- rock-salt MgSe (space group Fm-3m): GGA-PBEsol (remark: without LO-TO splitting) highest phonon wavenumber at q = 0 (without LO–TO splitting) 194 cm⁻¹
- Ta2Pb (space group I4/mmm): optB88-vdW E_f 0.3 eV/atom